Calculated properties

formula  case  theory  remark  initial-state chemical shift of the In 1s binding energy from its mean in the defect-free film [eV]  defect-induced initial-state shift in the In 1s binding energy of the same atom [eV]
amorphous indium gallium zinc oxide with an atomic ratio of In:Ga:Zn = 2:1:2  In atom (bonded to 4 O; 3.35 Å from the defect) at interstitial H (charge -1; as a hydroxyl; nearest metals Zn at 2.5 Å, In at 2.7 Å, In at 2.8 Å, In at 3.0 Å and Zn at 3.1 Å)  DFT-r2SCAN  not checked against measurements; a learned potential made the glass; metals trap two of the electrons, and in HSE06 such forms are almost never as stable as charge +1; includes a lasting rearrangement of the glass; without the cell's charged background, about 0.2 eV higher per unit of positive charge; with the core hole its sign may differ  0.10  0.09
amorphous indium-gallium oxide (1:2 In:Ga)  In atom (bonded to 6 O; 3.87 Å from the defect) at an O vacancy (charge +2; the missing O was bonded to 3 In and 1 Ga; nearest metals Ga at 2.3 Å, In at 2.3 Å, In at 2.4 Å, In at 2.7 Å and Ga at 2.9 Å)  DFT-r2SCAN  not checked against measurements; a learned potential made the glass; without the cell's charged background, about 0.2 eV higher per unit of positive charge; with the core hole its sign may differ  0.33  0.14
amorphous indium-zinc oxide (2:1 In:Zn)  In atom (neighbours O at 2.16, 2.23, 2.24, 2.27 and 2.29 Å; H at 1.86 Å; nearest metal Zn at 3.16 Å; 1.86 Å from the defect) at an O vacancy holding one H (charge +1; as H on metal; the missing O was bonded to 2 In and 2 Zn; nearest metals Zn at 2.2 Å, Zn at 2.3 Å, In at 2.3 Å, In at 2.6 Å and In at 3.0 Å)  DFT-r2SCAN  not checked against measurements; a learned potential made the glass; without the cell's charged background, about 0.2 eV higher per unit of positive charge; with the core hole its sign may differ  0.16  0.05
amorphous indium-gallium oxide (2:1 In:Ga)  In atom (bonded to 5 O; to 6 O without the defect; 3.67 Å from the defect) at interstitial H (charge -1; as a hydroxyl; nearest metals In at 2.4 Å, In at 2.5 Å, In at 2.5 Å, In at 2.6 Å and Ga at 3.0 Å)  DFT-r2SCAN  not checked against measurements; a learned potential made the glass; metals trap two of the electrons, and in HSE06 such forms are almost never as stable as charge +1; includes a lasting rearrangement of the glass; without the cell's charged background, about 0.2 eV higher per unit of positive charge; with the core hole its sign may differ  0.26  0.01
amorphous indium gallium zinc oxide with an atomic ratio of In:Ga:Zn = 5:1:3  In atom (bonded to 5 O; 2.79 Å from the defect) at interstitial H (charge +1; as a hydroxyl; nearest metals Zn at 2.6 Å, In at 2.6 Å, In at 2.7 Å, In at 2.7 Å and In at 2.8 Å)  DFT-r2SCAN  not checked against measurements; a learned potential made the glass; without the cell's charged background, about 0.2 eV higher per unit of positive charge; with the core hole its sign may differ  0.09  0.23
amorphous indium gallium zinc oxide with an atomic ratio of In:Ga:Zn = 1:3:6  In atom (bonded to 5 O; 2.95 Å from the defect) at an O vacancy holding one H (charge -1; as H on metal; the missing O was bonded to 3 In and 1 Zn; nearest metals In at 2.1 Å, Zn at 2.3 Å, In at 2.4 Å, In at 2.4 Å and In at 3.1 Å)  DFT-r2SCAN  not checked against measurements; a learned potential made the glass; it may ionize in a larger cell; metals trap two of the electrons, and in HSE06 such forms are almost never as stable as charge +1; without the cell's charged background, about 0.2 eV higher per unit of positive charge; with the core hole its sign may differ  -0.06  0.01